DFT results

With r2SCAN+D3(BJ), we obtain for C5H5N3S [P-1] a volume of 10 Å³ per atom.
Calculations on AgCl7In2 [R-3m] with DFT (r2SCAN) yield a volume of 24 Å³ per atom.
Calculations on beta-niobium subcarbide (-2% strain applied along the [11-20] axis) with DFT-LDA yield a density of states within about 0.2 eV of the Fermi level of 0.455 states/eV per atom.
Calculations on Bi6O8Se [R-3] with DFT (r2SCAN) yield a volume of 19 Å³ per atom.
Calculations on AsGa6P2Sb3 [P3m1] with hybrid DFT (HSE06) yield a volume of 25 Å³ per atom.
With AM05, we obtain for strontium zinc tungstate (Sr2ZnWO6) [Fm-3m] (remark: doubtful) a hole mass (harmonic mean over directions) of 0.683 m_e.
Calculations on Fe2Si2U [I4/mmm] ((001) plane strained biaxially by +2.25%) with TM yield a theoretical band gap of 0.0 eV. Experiment gives unstrained Fe2Si2U (ThCr2Si2 type, I4/mmm) a band gap of 0 eV (a metal, no gap).
With MS-B86bl, we obtain for IrSn [R-3m] (remark: doubtful: it includes the strain energy of another functional's geometry) an energy relative to the Cmcm structure of 325.6 meV/atom.